Calculations on a (001)-oriented surface of Ru5Y6Mg (space group Immm, orthorhombic) (thickness t = 7.2 Å) with r2SCAN+SOC (remark: doubtful: it includes the strain energy of another functional's geometry) yield a surface energy γ of 1.70 J m⁻².
With HISS, we obtain for a (001) film of ZrIn2 (about 14 Å thick) a calculated bandgap energy of 0.00 eV.
With GGA-PBEsol, we obtain for a (100)-oriented surface of Cu6Pt2Mn (space group C2/m, monoclinic) (thickness t = 5.3 Å) (remark: not the ground state) an electronic density of states near the Fermi level (within about 0.2 eV) of 0.425 states/eV per atom, a spin polarization near the Fermi level of -18.03 % and a maximum local spin moment of 3.575 Bohr magnetons.
With GGA-PBEsol, we obtain for PtY2Si (space group Amm2, orthorhombic) a lowest optical phonon frequency at Γ (imaginary shown as negative) of 102.2 cm-1.
Calculations on a neutral In vacancy in Ti3Rh2In3 (space group P-62m) (24-atom cell) with GGA-PBEsol yield an electronic density of states near the Fermi level (within about 0.4 eV) of 0.787 states/eV per atom.
Calculations on magnesium at the nickel position in calcium nickel nitride (CaNiN) (space group P4_2/mmc, tetragonal) (1 of 8 replaced) with HSE (remark: doubtful) yield a net magnetic moment of the simulation cell (spin only) of 6.002 Bohr magnetons.
Calculations on Nb2PdTe4Se2 (space group Cm, monoclinic) with rVV10 yield a cell volume per atom of 26.4 Å3/atom.
With HSE, we obtain for a (110)-oriented surface of MnWTa2 (space group Fm-3m, cubic) (thickness t = 6.6 Å) (remark: doubtful) a magnetic moment of 0.50 Bohr magnetons per atom.
With HSE, we obtain for chlorine at the oxygen position in a sheet of nickel(IV) oxide (NiO2) (1 of 24 replaced) a net magnetic moment of the simulation cell (spin only) of 1 Bohr magnetons.
Calculations on RhCu3 (space group I4/mmm) with r²SCAN yield a lattice parameter along the a axis of 3.683 Å, a unit-cell parameter c of 7.163 Å, a density of 10.03 g/cc, an average nearest-neighbor distance of 2.569 Å and a separation of the closest pair of atoms of 2.569 Å.
Calculations on hafnium at the aluminum position in B2 ruthenium monoaluminide (space group Pm-3m, cubic) (1 of 16 replaced) with r²SCAN yield a substitutional energy of -0.37 eV.
With GGA-PBEsol, we obtain for MgSc5Zn4 (space group P4/mmm) an electronic density of states near the Fermi level (within about 0.2 eV) of 0.987 states/eV per atom, a Hill shear modulus of 38.44 GPa, a Young's modulus (Voigt–Reuss–Hill average) of 97.75 GPa, a C11 of 107.5 GPa, a C12 of 53.87 GPa and a C13 of 61.15 GPa.
With HSE, we obtain for Sn4AgAu2 (space group R-3m, rhombohedral) (remark: doubtful: it includes the strain energy of another functional's geometry) an enthalpy of formation of -0.05 eV/atom.
With r2SCAN+rVV10, we obtain for ordered In0.75Ga0.25Te0.25Se0.75 (space group Pm, monoclinic) a calculated bandgap energy of 0.85 eV.
With HLE17, we obtain for RhCoAs2S2 (space group P2_1, monoclinic) (remark: doubtful) an electron band mass of 2.35 m0.
With r²SCAN, we obtain for a neutral yttrium vacancy in Zr3YN4 (space group Pm-3m, cubic) (32-atom supercell, elemental reference states) (remark: doubtful) a formation energy of 3.62 eV.
With vdW-DF-C09, we obtain for ordered NbSe0.25S2.75 (space group Pm, monoclinic) an electronic density of states near the Fermi level (within about 0.4 eV) of 0.250 states/eV per atom.
Calculations on a (110)-oriented surface of Co3MoTi4 (space group P4/mmm, tetragonal) (thickness t = 6.4 Å) with HSE (remark: doubtful: it includes the strain energy of another functional's geometry) yield a surface energy γ of 2.20 J m⁻².
Calculations on a (100)-oriented surface of NiPd6Co2 (space group Fmmm, orthorhombic) (thickness t = 7.6 Å) with HSE (remark: doubtful: it includes the strain energy of another functional's geometry) yield a surface energy γ of 1.49 J m⁻².
With LDA, we obtain for magnesium at the indium position (site 4 of 4) in Ga2In4N3As3 (space group P3m1, trigonal) (1 of 16 replaced) (remark: doubtful: it includes the strain energy of another functional's geometry) a substitutional energy of -1.35 eV.
With HSE, we obtain for a neutral antimony vacancy in SbVO4 (space group I4_1md, tetragonal) (24-atom supercell, elemental reference states) (remark: doubtful: it includes the strain energy of another functional's geometry) a formation energy of 6.05 eV.
With DD-RSH-CAM, we obtain for BaGa2O4 (space group Fd-3m) a calculated bandgap energy of 4.19 eV.
Calculations on Ti2HfTe2Se4 (space group C2/c, monoclinic) with rev-vdW-DF2 yield a cell volume per atom of 24.5 Å3/atom.
Calculations on a neutral Te-on-Se antisite in Sn4SeTe3 (space group P2/c) (32-atom cell) with r²SCAN yield an average outward movement of the atoms coordinating the defect site of 0.097 Å.